* In<sub>2</sub>F<sub>3</sub> (010) [C2/m], 4.3 Å slab: AM05 surface energy γ 0.3 J/m2
* In<sub>3</sub>Se<sub>4</sub> [R-3m]: HSE06+D3(BJ) (remark: doubtful: it includes the strain energy of another functional's geometry) formation energy from the elements -0.6 eV/atom
* ScZrPSe [R3m]: PET-OMat-S (machine-learned potential) lowest ω<sub>opt</sub>(Γ) (< 0 if imaginary) 148.8 1/cm
* CaMgPd<sub>2</sub>Si<sub>2</sub> [P-3m1], gold substituting for palladium, substituted fraction x = 1/18: r2SCAN+D3(BJ)+SOC density of states N(E) averaged over approximately E<sub>F</sub> ± 0.4 eV 0.386 states/eV per atom
* BiSeI [P2<sub>1</sub>/m]: r2SCAN+D3(BJ) lattice parameter a 6.813 Å, lattice constant b 4.224 Å, lattice parameter c 7.525 Å
* BaCuBi (100) [I4<sub>1</sub>md], 9.4 Å slab: r2SCAN surface energy γ 0.7 J/m2
* MgCu<sub>8</sub>In<sub>3</sub> [P3m1], lead substituting for indium (next to 12 Cu, 3 In and 1 Mg), substituted fraction x = 1/9: r2SCAN+SOC (remark: doubtful: it includes the strain energy of another functional's geometry) energy of substitution 0.9 eV
* WPd<sub>2</sub>Ag [P4/mmm], neutral silver vacancy defect, 32-atom supercell: r2SCAN average outward displacement of the defect's nearest neighbors -0.034 Å, largest displacement magnitude among host-lattice atoms 0.103 Å